Computed values

## dissociation step CHCHCHCHCH(a) → CHCHCHCH(a) + CH(a) on the Si-terminated (10-11) slab of hexagonal MoSi₂
rev-vdW-DF2 results
remark: this method missed its lab check
activation barrier from the adsorbed reactant: 1.11 eV

## molybdenite (molybdenum disulfide) (P6₃/mmc), H substitutional on S (HS)
r²SCAN+rVV10 results
Bader charge of the H atom (defect charge +1): -0.42 e
Bader charge of the H atom (defect charge 0): -0.41 e
Bader charge of the H atom (defect charge -1): -0.40 e

## substitutional N at the O site in orthorhombic Hf₀.₅Zr₀.₅O₂ between TiN(111) electrodes with an excess of 5.6 O per nm², in Hf₀.₅Zr₀.₅O₂ (orthorhombic), d = 4.0 Å from the outer electrode plane at interface 1, bonded neighbors 2 Hf + 1 Zr, 6.3x10^13 cm^-2
r²SCAN results
remark: one site in one model
number of Bader electrons that the electrode gains from the defect: -0.37
Bader charge of the N atom: -1.69 e
length of the N atom's shortest bond, to Hf: 2.01 Å

## cubic indium arsenide (F-43m), As-site S at the (111) ISF, charge state +1
HSE06 on r²SCAN geometries (VASP) results
remark: not checked against measurements; uncertain by about 0.005 eV from the potential step across the fault
segregation energy (on the site nearest the fault plane, negative if bound, from the side of the polar fault on which the guest's energy is lower): -0.001 eV
segregation energy (on the lowest site near the fault, negative if bound, from the side of the polar fault on which the guest's energy is lower): -0.010 eV

## Cu(100) (clean surface), ordered monolayer of the thiol C11H24S (R-SH → RS* + ½ H2, R = undecyl), molecules packed at 4.51 per nm², 2 to a cell
r²SCAN+rVV10 on rev-vdW-DF2 geometries results
remark: not checked against measurements; without the metal adatoms that real thiolates bind
reaction energy per molecule (from the uncoated surface and the gas, negative if favourable): -2.55 eV

## surface step CH₂NC(CH₃)NC* + O* → CHNC(CH₃)NC* + OH* on the (10-15) face of ruthenium
r²SCAN+rVV10//rev-vdW-DF2 results
remark: the same calculation in rev-vdW-DF2 missed its lab check
activation barrier from the separately adsorbed reactants: 1.74 eV

## a-HfO₂ slab with 6.7 surface OH per nm², reaction O-H* + HfCp(NMe2)3 → O-Hf(C5H5)(NMe2)2* + HNMe2 (HfCp(NMe2)3 = (cyclopentadienyl)tris(dimethylamido)hafnium) at a full inhibitor layer of ethanethiol (bound by EtSH + OH* → C2H5S* + H2O; 3.3 per nm²), in-plane cell area 1.19 nm²
ωB97M-V//r²SCAN+rVV10 results
remark: not checked against measurements; a surface atom is drawn up, over an unknown barrier; an unconfirmed saddle; one patch of a glass that a learned potential made
transition-state energy (relative to the separated reactants): -0.22 eV
activation barrier (from the adsorbed state): 0.82 eV
shift of the transition-state energy by the inhibitor (inhibited less uninhibited surface, each at its best site): 1.58 eV

## free-standing ZrO₂ slab (parent phase: monoclinic P21/c, orientation: (010), cation layers: 5), before adsorption
HSE06 on r²SCAN+rVV10 geometries results
remark: not checked against measurements; it may have no barrier to the lower form; only metastable
surface energy (mean of both faces): 1.63 J/m2
energy relative to the bulk monoclinic (P21/c) phase: 545.7 meV per cation
magnitude of the difference between its faces' vacuum levels: 0.13 eV